Simulation summary

## B6Si in R-3m, no. 166
PET-OMat-S (machine-learned potential) results
remark: without LO-TO splitting
highest phonon wavenumber at q = 0 (without LO–TO splitting): 976 1/cm

## ZnMg4Se2Te3 in I-4m2, no. 119
MACE-MPA-0 (machine-learned potential) results
remark: without LO-TO splitting
highest phonon wavenumber at q = 0 (without LO–TO splitting): 282 1/cm

## ScRhNiGa in F-43m, no. 216
HISS results
remark: without LO-TO splitting
highest phonon wavenumber at q = 0 (without LO–TO splitting): 273 1/cm

## CaYCuSe3 in Cmcm
PET-OMat-S (machine-learned potential) results
remark: without LO-TO splitting
highest phonon wavenumber at q = 0 (without LO–TO splitting): 208 1/cm

## Y2TiNbGe2 in P-4m2, no. 115
PET-OMat-S (machine-learned potential) results
remark: without LO-TO splitting
highest phonon wavenumber at q = 0 (without LO–TO splitting): 258 1/cm

## Ga2AlN2Sb in Cm
PET-OMat-S (machine-learned potential) results
remark: without LO-TO splitting
highest phonon wavenumber at q = 0 (without LO–TO splitting): 694 1/cm

## NaCaIrH6 in F-43m, no. 216
HSE06 hybrid DFT results
remark: without LO-TO splitting
highest phonon wavenumber at q = 0 (without LO–TO splitting): 2097 1/cm

## BaNbAuAs2 in I-4m2, no. 119
DFT (PBEsol) results
remark: without LO-TO splitting
highest phonon wavenumber at q = 0 (without LO–TO splitting): 239 1/cm

## V2CoC in R3m, no. 160, cell parameters taken from V2IrC
PET-OMat-S (machine-learned potential) results
remark: without LO-TO splitting
highest phonon wavenumber at q = 0 (without LO–TO splitting): 684 1/cm

## Al3Ga2N4As in R3m, no. 160
SevenNet-l3i5 (machine-learned potential) results
remark: doubtful: it relaxed to a cell whose proportions differ from the given one's by over 8%; without LO-TO splitting
highest phonon wavenumber at q = 0 (without LO–TO splitting): 760 1/cm

## Ba4O3 in P-43m, no. 215, biaxially strained by +1.2% in the (111) plane
r2SCAN meta-GGA results
remark: without LO-TO splitting
highest phonon wavenumber at q = 0 (without LO–TO splitting): 323 1/cm

## zinc-blende BeS in F-43m
PET-OMat-S (machine-learned potential) results
remark: without LO-TO splitting
highest phonon wavenumber at q = 0 (without LO–TO splitting): 557 1/cm